DFT results

Formula & Space group & Theory & Result \\
\hline
Fr2TlF4 & I4/mmm & DFT-r2SCAN & plasma energy ħω_p 2.16 eV; vF,rms 5.19 ×10⁵ m/s; λ × ρ0 55.5 ×10⁻¹⁶ Ω m²; lowest free-carrier plasma energy 0.32 eV; largest intraband plasma frequency 2.64 eV; best-axis ρλ 37.2 ×10⁻¹⁶ Ω m² \\
Nb2PtAl & P4/mmm & DFT-r2SCAN & magnitude of e²qQ/h at the Al site 7.24 MHz; highest Al NQR frequency 2.17 MHz \\